Calculated properties

According to r²SCAN+rVV10, a Cl atom (bonded to S, and to Ni of the surface; one of 2 alike) of intact adsorbed SOCl2 on bare (010) surface of NiSi (space group Pnma, b < a and b < c) (surface coverage 0.89 nm⁻²) (remark: the thin slab distorts; the surface is metastable, as it has a lower form; at best metastable, as a reacted form is lower) has a Cl–S bond length of 2.41 Å, a Cl(adsorbate)-Ni(surface) bond distance of 2.26 Å and a vertical position with respect to the top non-H surface atom prior to adsorption of 2.3 Å.